Calculated properties

InAg4Mg3 (space group R-3m, rhombohedral), Au(Ag) center (14-fold site), substituted fraction x = 1/16; DFT (r2SCAN); electronic density of states near the Fermi level (within about 0.4 eV): 0.251 states/eV per atom
NaCl-type ZrAs; DFT-PBE; electronic density of states near the Fermi level (within about 0.4 eV): 0.525 states/eV per atom
WTaSi4 (space group Cmmm, orthorhombic); DFT-PBE; electronic density of states near the Fermi level (within about 0.4 eV): 0.247 states/eV per atom
Ta3TiGe2Si6 (space group C2); DFT-PBEsol (remark: doubtful: the average over energy may be far from the value at the Fermi level itself, and can even change the other way); electronic density of states near the Fermi level (within about 0.4 eV): 0.342 states/eV per atom
WTaN2 (space group Pmm2, orthorhombic), Hf(W) center, +1% biaxial strain in the (010) plane ({11-20} of the parent hexagonal lattice), 25% Hf doping; DFT-PBEsol; electronic density of states near the Fermi level (within about 0.4 eV): 0.268 states/eV per atom
Bi3Se4 (space group R-3m, rhombohedral), S(Se) center (6-fold site), 6.25% S-doped; DFT (LDA) (remark: doubtful); electronic density of states near the Fermi level (within about 0.4 eV): 0.344 states/eV per atom
ZnRuFeGe (space group I4/mmm, tetragonal); DFT-PBE; electronic density of states near the Fermi level (within about 0.4 eV): 0.875 states/eV per atom; spin polarization near the Fermi level: -57.96 %; maximum local spin moment: 1.635 μ_B
WV6N7 (space group R-3), neutral N interstitial, 28-atom cell; r²SCAN+SOC; electronic density of states near the Fermi level (within about 0.4 eV): 0.478 states/eV per atom
Ti3HfC2N2 (space group Pmm2, orthorhombic), neutral V(Hf) center, supercell of 32 atoms; SCAN; electronic density of states near the Fermi level (within about 0.4 eV): 0.198 states/eV per atom
monoclinic Nb6C5 (space group C2/m, monoclinic); DFT-PBEsol; electronic density of states near the Fermi level (within about 0.4 eV): 0.349 states/eV per atom
L12 PtFe3 (space group Pm-3m, cubic), Co(Fe) center, 4.17% Co-doped; DFT-PBE; electronic density of states near the Fermi level (within about 0.4 eV): 1.079 states/eV per atom; spin polarization near the Fermi level: -49.58 %; net spin magnetic moment per cell: 66.54 μ_B; maximum local spin moment: 2.734 μ_B
Ta2NbWAl12 (space group Pmmm); DFT-PBE; electronic density of states near the Fermi level (within about 0.4 eV): 0.240 states/eV per atom
SnAu8K2Ge3 (space group Fmm2, orthorhombic); WC; electronic density of states near the Fermi level (within about 0.4 eV): 0.322 states/eV per atom
AlHgCdPd (space group Pm, monoclinic); DFT (r2SCAN); electronic density of states near the Fermi level (within about 0.4 eV): 0.309 states/eV per atom
filled skutterudite Ru4LaP12, Ir(Ru) center, substituted fraction x = 1/8; BLYP; electronic density of states near the Fermi level (within about 0.4 eV): 0.195 states/eV per atom
W3NbS8 (space group Pmm2, orthorhombic); DFT (LDA); electronic density of states near the Fermi level (within about 0.4 eV): 0.232 states/eV per atom